Task: estimate the HSE06+D3(BJ) result for Sb2SSe2 (C2/m).
Answer: strong optical absorption onset E_onset at 10 μm⁻¹ 1.370 eV, optical reflectivity at a wavelength of 589 nm 54.27 %, refractive index at a wavelength of 589 nm 5.619, absorption index k at 589 nm 2.312, refractive index at a wavelength of 193 nm 0.874 and absorption index k at 193 nm 1.609

Q: What does PBEsol give for Y4N2STe2 (C2/m)?
A: The strong optical absorption onset E_onset at 10 μm⁻¹ is 2.259 eV, the optical reflectivity at a wavelength of 589 nm is 30.61 %, the refractive index at a wavelength of 589 nm is 3.460, the absorption index k at 589 nm is 0.228, the refractive index at a wavelength of 193 nm is 1.885 and the absorption index k at 193 nm is 1.987.

Q: What does mBJ give for benitoite-type BaSi4O9?
A: The strong optical absorption onset E_onset at 10 μm⁻¹ is 8.768 eV, the optical reflectivity at a wavelength of 589 nm is 4.904 %, the refractive index at a wavelength of 589 nm is 1.569, the absorption index k at 589 nm is 0.000, the refractive index at a wavelength of 193 nm is 1.689 and the absorption index k at 193 nm is 0.000.

Q: What does PBEsol give for B4As3P (P-43m)?
A: The strong optical absorption onset E_onset at 10 μm⁻¹ is 3.358 eV, the optical reflectivity at a wavelength of 589 nm is 30.05 %, the refractive index at a wavelength of 589 nm is 3.426, the absorption index k at 589 nm is 0.022, the refractive index at a wavelength of 193 nm is 2.211 and the absorption index k at 193 nm is 3.558.

Q: What does PBEsol give for the neutral Hf self-interstitial (Hf(i)) in HfZr3O8 (I-42m) (24-atom cell)?
A: The strong optical absorption onset E_onset at 10 μm⁻¹ is 1.040 eV, the refractive index at a wavelength of 589 nm is 2.272, the refractive index at a wavelength of 193 nm is 2.934 and the absorption index k at 193 nm is 0.789.

Q: What does evGW@r²SCAN give for M'-YTaO4 (P2/c)?
A: The strong optical absorption onset E_onset at 10 μm⁻¹ is 7.205 eV, the optical reflectivity at a wavelength of 589 nm is 10.91 %, the refractive index at a wavelength of 589 nm is 1.987, the absorption index k at 589 nm is 0.000, the refractive index at a wavelength of 193 nm is 2.396 and the absorption index k at 193 nm is 0.000.

Task: estimate the r²SCAN+D3(BJ) result for SnSSe (Pmc2_1).
Answer: strong optical absorption onset E_onset at 10 μm⁻¹ 2.276 eV, optical reflectivity at a wavelength of 589 nm 30.49 %, refractive index at a wavelength of 589 nm 3.437, absorption index k at 589 nm 0.305, refractive index at a wavelength of 193 nm 2.211 and absorption index k at 193 nm 2.511

Task: estimate the PBEsol result for Ca2MgTeS2 (Immm).
Answer: strong optical absorption onset E_onset at 10 μm⁻¹ 2.992 eV, optical reflectivity at a wavelength of 589 nm 23.90 %, refractive index at a wavelength of 589 nm 2.913, absorption index k at 589 nm 0.031, refractive index at a wavelength of 193 nm 2.088 and absorption index k at 193 nm 2.343

Task: estimate the B3PW91 result for ZrMoWO8 (Cc).
Answer: strong optical absorption onset E_onset at 10 μm⁻¹ 5.125 eV, optical reflectivity at a wavelength of 589 nm 13.60 %, refractive index at a wavelength of 589 nm 2.168, absorption index k at 589 nm 0.000, refractive index at a wavelength of 193 nm 2.694 and absorption index k at 193 nm 1.195

Task: estimate the PBEsol result for Ca4SnTe5 (I4/mmm) (remark: doubtful: the k-mesh, or the interpolation on it, may be too coarse).
Answer: strong optical absorption onset E_onset at 10 μm⁻¹ 1.603 eV, optical reflectivity at a wavelength of 589 nm 11.75 % and refractive index at a wavelength of 589 nm 1.797

Task: estimate the rev-vdW-DF2 result for CaPb3Mo2O10 (Pmm2).
Answer: strong optical absorption onset E_onset at 10 μm⁻¹ 2.517 eV, optical reflectivity at a wavelength of 589 nm 20.47 %, refractive index at a wavelength of 589 nm 2.653, absorption index k at 589 nm 0.001, refractive index at a wavelength of 193 nm 2.244 and absorption index k at 193 nm 1.422

Q: What does PBE0 give for Zn4Sn2SiGeN8 (Pm)?
A: The strong optical absorption onset E_onset at 10 μm⁻¹ is 4.100 eV, the optical reflectivity at a wavelength of 589 nm is 15.09 %, the refractive index at a wavelength of 589 nm is 2.270, the absorption index k at 589 nm is 0.000, the refractive index at a wavelength of 193 nm is 2.608 and the absorption index k at 193 nm is 0.590.